Computed values

formula; space group; theory; maximum spin magnetic moment on a single atom [μB]; maximum absolute m_orb over all atomic sites [μB]; experiment
rhombohedral cobalt trifluoride; R-3c, no. 167; PBEsol+SOC; 2.354; 0.191; ordered moment 4.4 μB (rhombohedral VF3 type, for Co, neutron diffraction)